{"formula": "TiGeO4", "sg": "Imm2", "case": "(100) surface, 5.6 Å film", "xc": "DFT (PBEsol)", "calculated band-gap energy [eV]": 3.92}
{"formula": "monoclinic Mg3STe2", "sg": "#12", "xc": "DFT (PBEsol)", "remark": "doubtful", "conduction-band effective mass [m_0]": 0.25}